First-principles data

C40 TaSi2 in P6222, (0001) surface, 6.5 Å film by PET-OMat-S (machine-learned potential) → γ_surf 2.0 J/m2
tetragonal LaNbO8Si2(1 0 0) slab in I-4m2, #119, thickness t = 10.3 Å by HSE06@PBE → calculated energy band gap 4.4 eV
Fe3Co3NiPd2 in P31m, (10-10) surface, 3.8 Å film by EAM (force field) → γ_surf 2.0 J/m2
tetragonal strontium hydride bromide(1 0 0) slab in P4/nmm, #129, thickness t = 6.3 Å by DFT-PBEsol → γ_surf 0.6 J/m2
GaGe2SbTe5 in P3m1, neutral Ga-on-Ge antisite (site 1 of 2), 36-atom cell, from the pure elements by DFT-PBE (remark: doubtful: it includes the strain energy of another functional's geometry) → formation enthalpy -0.2 eV
alpha-zinc phosphide in P42/nmc, #137, neutral hydrogen in an interstitial position (H_i), 40-site supercell by DFT-PBE → calculated widest gap in the density of states around EF 0.482 eV, calculated ε(lowest unoccupied) − ε(highest occupied) 0.000 eV [measured: undoped Zn3P2 (P42/nmc): band gap = 1.5 eV (300 K, direct)]
B1 potassium chloride(0 0 1) slab, thickness t = 15.6 Å by DFT-PBE (remark: doubtful: it includes the strain energy of another functional's geometry) → γ_surf 0.1 J/m2 [measured: surface energy = 0.11 J/m² (single crystal, (001) face, 298 K, in air, cleavage)]
CuPt-ordered InGaSb2 in R3m, neutral In vacancy, 28-atom cell, from the pure elements by PET-OMat-S (machine-learned potential) → formation enthalpy 1.8 eV